Simulation summary

Crystal, Symmetry, Case, Method, Density of states within about 0.2 eV of the Fermi level [states/eV per atom]
(110)-oriented AgCu6 surface, "Immm, No. 71", film thickness 8.4 Å, SG4, 0.324
(10-10)-oriented La3ZnIn2 surface, "P-3m1, No. 164", film thickness 4.7 Å, hybrid DFT (HSE06), 0.815